With PBEsol on rescaled r2SCAN geometries, we obtain for a free-standing 1.18 nm diameter [111] nanowire of PtAl (P213) (64 atoms per repeat, as Al32Pt32) (remark: this method missed its lab check on elements' work functions) a WF of 4.69 eV.